Calculated properties

When the etch step *GeF + *O + HF(g) + H2O(g) → *GeF-F + *O-H + H2O(g) (HF splitting its H-F bond over GeF and O, with H2O as the proton's relay) on (110)-oriented rutile GeO2 whose fluorinated surface holds 5.6 terminal and 5.6 bridging F ligands per square nanometre (1.07 nm² cell) is calculated with RPBE//r2SCAN+rVV10 (remark: not checked against measurements; a higher saddle may lie on the way; other bonds change too; sensitive to the slab's thickness), the intrinsic activation energy (relative to the adsorbed reactant) is 1.23 eV, the transition-state energy relative to the separated reactants is 0.96 eV, the reverse barrier from an intermediate is 0.29 eV and the overall activation energy with desorption included, taken as the largest climb from any state to a later one is 1.23 eV.

When Sc on Si's site next to interstitial H in 4H-SiC (P63mc) (4H polytype, charge -2, Cs symmetry, local vibrational mode: the 3rd highest of 3) is calculated with HSE06 at r2SCAN's lattice, the harmonic vibrational frequency (96-site supercell, single k-point) is 1290 cm^-1.

When an O atom (bonded to 2 In, 1 Ga and 1 Zn at 1.93 to 2.27 Å) in amorphous InGaZnO4 with a low mass density of 5.24 g cm⁻³ (defect-free, quenched sample 2) is calculated with r2SCAN meta-GGA (remark: such values missed their lab check; a learned potential made the glass), the ¹⁷O QCC (C_Q) is 2.73 MHz and the EFG tensor asymmetry is 0.80.

When the reaction N-H* + Ru(acac)3 → N-Ru(acac)2* + Hacac (Ru(acac)3 = tris(acetylacetonato)ruthenium) on (3 NH2 + 1 NH3) per 4 top Al atoms on AlN(0001) (1.00 nm² cell) is calculated with optB88-vdW//r2SCAN+rVV10 (remark: not checked against measurements; the polar slab has an unscreened field), the ΔE, separated reactants → adsorbed products is -0.28 eV, the ΔE, separated reactants → separated products is 0.43 eV and the by-product desorption energy is 0.70 eV.

When Mn on Rh's site next to a vacancy of Rh in Rh (Fm-3m) (in the lowest form on its migration path) is calculated with RPBE (remark: a rival form or path lies close; the same calculation in PBEsol missed its lab check), the P_min, lowest principal value of the elastic dipole tensor Pij (P > 0 for expansion) is -8.1 eV, the P2, elastic dipole tensor eigenvalue with P1 ≤ P2 ≤ P3 (positive for expansion) is -7.8 eV and the maximum eigenvalue of the elastic dipole tensor Pij (positive = expansive) is -7.7 eV.

We ran r2SCAN + Boltzmann transport on tantalum heminitride (P-3m1) (remark: this method missed its lab check) and found that its a-axis phonon-limited resistivity at 295 K is 22.4 μΩ cm, its electrical resistivity due to phonon scattering at 295 K, current along c is 12.7 μΩ cm and its ρph,avg at 295 K (average over directions) is 17.8 μΩ cm.

When t-ZrO2:Lu (P42/nmc) with 6.25% Lu on the cation sublattice and 1.56% charge-compensating V_O on the O sublattice (stress-free, one quasi-random Zr30Lu2O63 cell) is calculated with HSE06 on r2SCAN+rVV10 geometries (remark: the same calculation in r2SCAN+rVV10 missed its lab check), the total energy difference with respect to the polar Pca2_1 polymorph is 8.3 meV per formula unit.

When the reaction OH* + BuNH2 → C4H10N* + H2O (BuNH2 = butylamine) on amorphous SiO2 with 4.1 OH per nm² (1.45 nm² cell) is calculated with optB88-vdW//r2SCAN+rVV10 (remark: not checked against measurements; one patch of a glass that a learned potential made; the gaseous product is hardly bound there; the slab has a lower form), the ΔE, separated reactants → adsorbed products is 0.09 eV.